First-principles data

Compound & Functional & Remark & BDE at 0 K [eV] \\
\hline
removal of NH$_2$ from gaseous GeCl(NH$_2$)$_2$ to leave GeCl(NH$_2$) & CCSD(T)//ωB97X-D3(BJ) & not checked against measurements & 1.43 \\
gas-phase dissociation InCl3(NHMe2) → InCl3 + HNMe2 & PBE0-D3(BJ)//ωB97X-D3(BJ) & not checked against measurements & 1.48 \\